First-principles data

KClF₂ (No. 166) by MS1 → electron effective mass 1.28 electron masses
chromium cadmium aluminum fluoride CrCdAlF₆ (No. 149) by TASK → electron effective mass 2.52 electron masses
ordered CsYS₁.₅Te₀.₅ (No. 156) by rev-vdW-DF2 → electron effective mass 0.50 electron masses
ordered CuGa₀.₅Al₀.₅Te₂ (No. 121) by TASK → electron effective mass 0.23 electron masses
ordered Mg₀.₂Zn₀.₈Se₀.₈Te₀.₂ (No. 8) by DFT (PBEsol) → electron effective mass 0.11 electron masses
Cu2TlAlS4 (I-42m) by hybrid DFT (HSE06) → electron effective mass 0.18 electron masses
cadmium lead tin sulfide CdPbSnS₃ (No. 31) by DFT (PBEsol) (remark: doubtful) → electron effective mass 0.28 electron masses
TiSi₄C₅ (No. 160) by DFT (LDA) → electron effective mass 1.03 electron masses
AcSBr (P4/nmm) by hybrid DFT (HSE06) → electron effective mass 0.59 electron masses
zinc aluminum selenide Zn₂Al₂Se₅ (No. 164) by SCAN → electron effective mass 0.31 electron masses
cesium potassium palladium chloride CsKPdCl₄ (No. 47) by DFT (r2SCAN) (remark: doubtful) → electron effective mass 1.36 electron masses
Sn3SSe5 (P3m1) by rev-vdW-DF2 → electron effective mass 0.27 electron masses
ordered Sc₀.₅In₀.₂₅Al₀.₂₅N (No. 8) by DFT (r2SCAN) → electron effective mass 0.53 electron masses
LiHg2AlSe4 (I-4) by DFT (r2SCAN) → electron effective mass 0.16 electron masses
potassium gold copper sulfide K₂AuCuS₂ (No. 12) by DFT (PBEsol) → electron effective mass 0.32 electron masses
strontium hafnium selenide Sr₂HfSe₄ (No. 55) by AM05 → electron effective mass 0.49 electron masses